{"formula": "ScSO", "sg": "Cm", "xc": "DFT-PBEsol", "remark": "doubtful: the cell and its end members may not have kept one structure", "alloy formation enthalpy from the C2/m parent compounds ScO2 and ScS2 [meV/atom]": 88.50}